Computed values

crystal & symmetry & system & theory & remark & surface energy σ [J/m²] \\
\hline
CrCo3 & Pm-3m & (111) surface, 8.0 Å film & MEAM (force field) & - & 1.82 \\
(1 0 0) tetragonal Ru4FeIr4 surface & I4/mmm, No. 139 & 8.0 Å thick film & r2SCAN & - & 3.09 \\
MgCd2S2Te & P3m1 & (11-20) surface, 8.5 Å film & PBEsol & - & 0.32 \\
LaYAgCu & F-43m & (110) surface, 10.2 Å film & r2SCAN & - & 0.91 \\
(10-10) hexagonal Sc8Te surface & P-62m, No. 189 & 14.5 Å thick film & vdW-DF2 & doubtful: it includes the strain energy of another functional's geometry & 1.24 \\
B2 ScZn & Pm-3m & (110) surface, 7.0 Å film & PBEsol & - & 1.46 \\
(1 1 0) tetragonal ZnAl surface & P4/mmm, No. 123 & 11.9 Å thick film & SOGGA & doubtful: it includes the strain energy of another functional's geometry & 1.20 \\
(11-20) rhombohedral Ti3NbC2N2 surface & R3m, No. 160 & 7.6 Å thick film & r2SCAN+rVV10 & doubtful: it includes the strain energy of another functional's geometry & 3.48 \\
RuCuO4 & P21/c & (001) surface, 10.3 Å film & SevenNet-0 (machine-learned potential) & - & 0.45 \\
(1 1 0) orthorhombic TiCoAl surface & Cmcm, No. 63 & 10.9 Å thick film & LDA & doubtful: it includes the strain energy of another functional's geometry & 2.68 \\
NiCu5 & Amm2 & (010) surface, 3.8 Å film & r2SCAN+rVV10 & doubtful: it includes the strain energy of another functional's geometry & 2.19 \\
(1 0 0) orthorhombic GaB2P3 surface & Imm2, No. 44 & 8.4 Å thick film & r2SCAN+SOC & doubtful: it includes the strain energy of another functional's geometry & 1.21 \\
(11-20) hexagonal Li2Ba2PSb surface & P-6m2, No. 187 & 4.7 Å thick film & PBEsol & - & 0.55 \\
(11-20) trigonal TiCo2P2 surface & P-3m1, No. 164 & 7.2 Å thick film & LDA & doubtful: it includes the strain energy of another functional's geometry & 2.52 \\
MgMo4Ir5 & P4/mmm & (101) surface, 11.0 Å film & HISS & doubtful: it includes the strain energy of another functional's geometry & 3.25 \\
(1 0 0) tetragonal YCuBC surface & P4/nmm, No. 129 & 5.3 Å thick film & r2SCAN & - & 2.10 \\
(11-20) rhombohedral MgS2 surface & R-3m, No. 166 & 9.8 Å thick film & PBEsol & - & 0.66 \\
PdZn5 & Cmmm & (010) surface, 5.8 Å film & PET-MAD-S 1.6 (machine-learned potential) & - & 1.18 \\
(0 1 0) monoclinic Hf2CoSi2 surface & C2/m, No. 12 & 5.8 Å thick film & PBEsol & - & 2.74 \\
(1 0 0) perovskite SrHfS3 surface & - & 7.0 Å thick film & HSE06 & - & 0.57 \\
(1 0 0) tetragonal ScZrTiAl surface & P4/nmm, No. 129 & 10.4 Å thick film & MS1 & doubtful: it includes the strain energy of another functional's geometry & 1.59 \\
TiVO4 & P21/m & (010) surface, 9.2 Å film & LDA+U & doubtful: it includes the strain energy of another functional's geometry & 0.77 \\
Ru6Al5P & Immm & (001) surface, 12.5 Å film & PBEsol & - & 2.51 \\
B2 ScIr & Pm-3m & (110) surface, 9.0 Å film & PET-OMAD-S (machine-learned potential) & - & 1.99 \\